Computed values

ordered Ba1.5Ca0.5LaTe3 (space group C2/m, no. 12) / r2SCAN+rVV10 / per-atom electron population of the occupied Ba(5p) states: 6.0 / EF-referenced center of mass of the occupied Ba 5p partial DOS: -14.66 eV / per-atom electron population of the occupied La(5d) states: 2.1 / per-atom electron population of the occupied La(4f) states: 0.2 / EF-referenced center of mass of the occupied La 4f partial DOS: -2.70 eV / per-atom electron population of the occupied Te(5s) states: 1.8